r2SCAN+D3(BJ)-ATM run on ordered ZrTe0.25Se0.75 in I4mm finished: volume = 22 Å³/atom
DFT-PBEsol run on HfTa2WO10 in P4mm finished: volume = 14 Å³/atom